Calculated properties

Q: What does BEEF-vdW give for the (010) surface of Pd4BiAs3 [Imm2] (12.0 Å film)?
A: The calculated band-gap energy is 0.0 eV.

Task: estimate the r²SCAN result for a neutral La vacancy (site 3 of 4) in La4YLuO9 [Cm] (30-atom cell, from the pure elements).
Answer: ΔE_f 13.2 eV

Task: estimate the r²SCAN result for hexagonal Hf2As(10-10) [P-62m] (18.7 Å film).
Answer: mean nearest-neighbour (NN) spacing 2.734 Å, z_max − z_min of the slab's atomic positions 17.20 Å and shortest interatomic contact 2.644 Å

Q: What does HISS give for Bi substituting for Si in hexagonal Hf5Si3 [P63/mcm] (1 in 12)?
A: The electronic density of states near the Fermi level (within about 0.4 eV) is 0.372 states/eV per atom.

Task: estimate the AM05 result for hexagonal ZrMn6AlSn5 [P-6m2] (remark: doubtful: it includes the strain energy of another functional's geometry).
Answer: formation enthalpy -0.2 eV per atom

Task: estimate the HSE06 result for monoclinic Ti3Se4(010) [C2/m] (5.2 Å film).
Answer: IP 4.7 eV

Q: What does BEEF-vdW give for Au substituting for Pd in orthorhombic Mg2YPd [Cmcm] (1 in 6)?
A: The energy of substitution is 0.1 eV.

Task: estimate the BEEF-vdW result for a neutral Nb vacancy in LaNb2Ni9 [C2/m] (36-atom cell).
Answer: electronic density of states near the Fermi level (within about 0.4 eV) 1.128 states/eV per atom

Q: What does HSE06 give for monoclinic InGa3AlSb5(010) [Cm] (6.6 Å film)?
A: The mean nearest-neighbour (NN) spacing is 2.672 Å, the z_max − z_min of the slab's atomic positions is 5.122 Å and the shortest interatomic contact is 2.635 Å.

Task: estimate the rVV10 result for orthorhombic Ta3ReSe8 [Imm2].
Answer: formation enthalpy -0.6 eV per atom

Task: estimate the GGA-PBEsol result for a (10-10) film of ScCoGe (about 11 Å thick (on the ordered crystal's own axes), with Ti for the outermost Sc).
Answer: net magnetic moment μ 0.1 μB/atom

Q: What does GGA-PBEsol give for trigonal K2AlF6 [P-3m1]?
A: The single-crystal elastic constant C44 is 11.26 GPa, the Poisson's ratio ν_H in the Hill approximation is 0.320, the polycrystalline longitudinal sound velocity is 3.943 km/s, the v_t (polycrystal) is 2.028 km/s and the θ_D^el is 281.2 K.

Q: What does SevenNet-0 (machine-learned potential) give for hexagonal Sc3RhPd2Ga3 [P-62m]?
A: The formation enthalpy is -0.9 eV per atom.

Task: estimate the Stillinger-Weber (force field) result for rhombohedral Cd2Zn2S3Te [R3m] (remark: without LO-TO splitting).
Answer: top zone-centre optical mode 439 cm-1

Q: What does GGA-PBEsol give for Zn substituting for Bi in pyroxene-type BiGaO3 (1 in 8)?
A: The energy of substitution is 1.5 eV.

Q: What does HSE06 give for a (110) film of Ir5CoAl4 (about 8 Å thick, with Ni for the outermost Co)?
A: The electronic density of states near the Fermi level (within about 0.2 eV) is 0.349 states/eV per atom and the maximum local spin moment is 2.513 μ_B.

Task: estimate the LDA result for orthorhombic TiMo3(010) [Immm] (8.8 Å film).
Answer: work function φ 4.9 eV

Task: estimate the GGA-PBEsol result for Al substituting for B in cubic YB6 [Pm-3m] (1 in 24).
Answer: electronic density of states near the Fermi level (within about 0.4 eV) 0.139 states/eV per atom

Task: estimate the r2SCAN+D3(BJ)-ATM result for a neutral vacant Se site (site 2 of 3) in monoclinic Ba2TiSe4 [P21/m] (28-atom cell, from the pure elements) (remark: doubtful: it includes the strain energy of another functional's geometry).
Answer: ΔE_f 4.2 eV

Task: estimate the PET-OMAD-S (machine-learned potential) result for a neutral vacant Nb site in monoclinic PtNb2S4Se2 [C2/m] (27-atom cell, from the pure elements) (remark: doubtful: it includes the strain energy of another functional's geometry).
Answer: ΔE_f 6.3 eV

Task: estimate the HSE06 result for Li substituting for Ag (next to 10 Ag and 2 Al) in monoclinic Ag2Al [P2/m] (1 in 16) (remark: doubtful).
Answer: electronic density of states near the Fermi level (within about 0.4 eV) 0.232 states/eV per atom

Task: estimate the GGA-PBEsol result for triclinic Ca2Ti3PbO10 [P-1].
Answer: average distance between Pb and its 4 nearest neighbours 2.137 Å

Task: estimate the r2SCAN+D3(BJ) result for As substituting for C in tetragonal CsAgC2 [P42/mmc] (1 in 16).
Answer: total spin moment per cell 1 μ_B and maximum local spin moment 0.318 μ_B

Q: What does LDA give for rhombohedral Nb2VB6 [R-3m] (remark: doubtful: it includes the strain energy of another functional's geometry)?
A: The formation enthalpy is -0.7 eV per atom.